DFT results

DD-PBE0 on HSE06 geometries predicts that N on O's site next to N on O's site in HfO2 (space group Pca21) (charge +1, spin 1/2, on the O site with 3 Hf at a mean 2.10 Å and the O site with 3 Hf at a mean 2.10 Å, about C1 symmetry) (remark: the electron may be partly the host's own) has an integrated spin density summed over all Hf sites of 0.08 electrons, an integrated spin density summed over all N sites of 0.84 electrons and an integrated spin density summed over all O sites of 0.08 electrons.